First-principles data

Calculations on Mg5TiGa2 in C222 with MACE-MPA-0 (machine-learned potential) yield a bulk modulus B0 of 52 GPa.